DFT results

PET-OMAD-S (machine-learned potential) run on HgZnCuBSe4 [I-4], -1% uniaxial deformation along [100] finished: volume = 20.4 Å³ per atom
LDA run on Ag3P11 [Cm], at a pressure of 3 GPa finished: computed band gap = 0.69 eV
SevenNet-l3i5 (machine-learned potential) run on Sc5PSe4 [I4/m], at a pressure of 4 GPa finished: volume = 19.4 Å³ per atom
r2SCAN+rVV10 run on MoSiO2 [P3m1], at 4 GPa finished: lattice constant a = 2.718 Å, lattice constant c = 6.921 Å, density = 5.852 g/cm³, mean distance to the nearest neighbour = 1.884 Å, shortest distance from Si to its first shell of neighbours = 1.717 Å, longest distance from Si to its first shell of neighbours = 1.717 Å
HSE run on NbPt2Al3 [P4/mmm] finished: energy of formation = -0.88 eV per atom
vdW-DF2 run on Cr4BC [P4/mbm] finished: computed band gap = 0.00 eV
TASK run on HfNb2Cr2N5 [Imm2] finished: net moment = 0.51 μB per atom
MS0 run on NbCo2 [P63/mmc] finished: density of states within about 0.4 eV of the Fermi level = 1.000 states/eV per atom, spin polarisation near the Fermi level = 13.40 %, largest spin moment on one atom = 1.411 μB
r²SCAN run on KCsTeF6 [P312] finished: onset of strong absorption (10 per μm) = 4.647 eV, reflectance at 589 nm = 4.696 %, refractive index at 589 nm = 1.553, extinction coefficient at 589 nm = 0.000, refractive index at 193 nm = 1.344, extinction coefficient at 193 nm = 0.001
r²SCAN run on Ru5Cr [P-62m] finished: density of states within about 0.2 eV of the Fermi level = 0.832 states/eV per atom
r²SCAN run on Zr2PtNiSi4 [Cmc21], +0.75% biaxial strain in the (001) plane finished: lattice constant a = 6.096 Å, lattice constant b = 13.88 Å, lattice constant c = 6.016 Å, density = 7.158 g/cm³, mean distance to the nearest neighbour = 2.486 Å, shortest distance from Si to its first shell of neighbours = 2.378 Å
SevenNet-l3i5 (machine-learned potential) run on In7Li [Fm-3m] finished: longitudinal speed of sound in a polycrystal = 2.283 km/s, transverse speed of sound in a polycrystal = 0.427 km/s, elastic Debye temperature = 49.08 K